First-principles data

DFT (r2SCAN) run on aluminum arsenate (No. 63) finished: calculated density = 4.39 g/cm^3, signed distance to the hull of all other phases (positive above) = 34 meV per atom, cohesive energy = 5.11 eV/atom; vs experiment: AlAsO4 (alarsite, P3121): density 3.32 g/cm³
DFT (r2SCAN) run on La3AuIn2Se8 (No. 122) finished: calculated density = 6.19 g/cm^3, signed distance to the hull of all other phases (positive above) = 66 meV per atom, cohesive energy = 4.33 eV/atom
DFT (r2SCAN) run on Mg3MoO6 (No. 146) finished: calculated density = 4.20 g/cm^3, signed distance to the hull of all other phases (positive above) = 44 meV per atom, cohesive energy = 5.42 eV/atom
DFT (r2SCAN) run on neodymium pyrogermanate (No. 227) finished: calculated density = 6.90 g/cm^3, signed distance to the hull of all other phases (positive above) = 75 meV per atom; vs experiment: Nd2Ge2O7 (phase not stated): density 6.16 g/cm³
r2SCAN+rVV10 run on Na3AgGeTe4 (No. 218) finished: calculated density = 4.64 g/cm^3, signed distance to the hull of all other phases (positive above) = 95 meV per atom, cohesive energy = 2.84 eV/atom
r2SCAN+rVV10 run on ordered NbI2.5Br0.5 (No. 59) finished: calculated density = 5.32 g/cm^3, signed distance to the hull of all other phases (positive above) = 35 meV per atom, cohesive energy = 3.46 eV/atom
r2SCAN+rVV10 run on foordite (tin niobate) finished: calculated density = 5.74 g/cm^3, signed distance to the hull of all other phases (positive above) = -34 meV per atom, cohesive energy = 6.40 eV/atom
r2SCAN+rVV10 run on K7Sr2Te3 (P-3m1) finished: calculated density = 2.01 g/cm^3, signed distance to the hull of all other phases (positive above) = 95 meV per atom, cohesive energy = 2.37 eV/atom
DFT (r2SCAN) run on Cd3Ga2As2Se2S (Pmn21) finished: calculated density = 5.31 g/cm^3, signed distance to the hull of all other phases (positive above) = 24 meV per atom, cohesive energy = 2.89 eV/atom
DFT (r2SCAN) run on Ba2SnTaO6 (Fm-3m) finished: calculated density = 7.44 g/cm^3, signed distance to the hull of all other phases (positive above) = 137 meV per atom, cohesive energy = 6.01 eV/atom
DFT (r2SCAN) run on Zn2Pt3O8 (No. 12) finished: calculated density = 9.34 g/cm^3, signed distance to the hull of all other phases (positive above) = 56 meV per atom, cohesive energy = 4.18 eV/atom
r2SCAN+rVV10 run on Sr2CaSnSe2S2 (No. 8) finished: calculated density = 4.24 g/cm^3, cohesive energy = 4.56 eV/atom
DFT (LDA) run on manganese tetraboride (No. 14) finished: calculated density = 4.72 g/cm^3, signed distance to the hull of all other phases (positive above) = -91 meV per atom, DOS at EF = 0.03 per eV per atom; vs experiment: MnB4 (monoclinic): density 4.45 g/cm³ (theoretical density from lattice)
DFT (r2SCAN) run on lithium gallate (No. 92) finished: calculated density = 4.05 g/cm^3, signed distance to the hull of all other phases (positive above) = 17 meV per atom, cohesive energy = 4.72 eV/atom; vs experiment: LiGaO2 (orthorhombic, class 2mm, Pna21): density 4.19 g/cm³
DFT (r2SCAN) run on Li5Ni4GaTi2O12 (No. 5) finished: calculated density = 4.99 g/cm^3, signed distance to the hull of all other phases (positive above) = 34 meV per atom, cohesive energy = 5.19 eV/atom
DFT (r2SCAN) run on Fe2TaGa (No. 225), no spin finished: calculated density = 11.95 g/cm^3, cohesive energy = 5.18 eV/atom
DFT (r2SCAN) run on Si28B4C31 (No. 215) finished: calculated density = 3.11 g/cm^3, signed distance to the hull of all other phases (positive above) = 44 meV per atom, cohesive energy = 6.45 eV/atom
r2SCAN+U run on NaYCu2O4 (No. 139) finished: calculated density = 5.65 g/cm^3, signed distance to the hull of all other phases (positive above) = 81 meV per atom
DFT (r2SCAN) run on CaMgZn4Al4Ge4 (P-3m1) finished: calculated density = 4.36 g/cm^3, signed distance to the hull of all other phases (positive above) = 24 meV per atom, cohesive energy = 3.03 eV/atom, DOS at EF = 0.11 per eV per atom
DFT (r2SCAN) run on HfPt15In2Sn2 (No. 123) finished: calculated density = 18.31 g/cm^3, signed distance to the hull of all other phases (positive above) = 0 meV per atom, cohesive energy = 5.73 eV/atom, DOS at EF = 0.46 per eV per atom
revTPSS run on Sc2NiRu (No. 225) finished: calculated density = 6.62 g/cm^3, DOS at EF = 0.43 per eV per atom
r2SCAN+rVV10 run on CdIn6Sb4Se4 (No. 216) finished: calculated density = 5.30 g/cm^3, signed distance to the hull of all other phases (positive above) = 77 meV per atom, cohesive energy = 2.98 eV/atom
DFT (r2SCAN) run on KNb2O4F2 (P3221) finished: calculated density = 4.22 g/cm^3, signed distance to the hull of all other phases (positive above) = 38 meV per atom, cohesive energy = 5.96 eV/atom, DOS at EF = 0.27 per eV per atom
r2SCAN+rVV10 run on BiAuTe (C2/c) finished: calculated density = 10.35 g/cm^3, signed distance to the hull of all other phases (positive above) = 30 meV per atom, cohesive energy = 3.04 eV/atom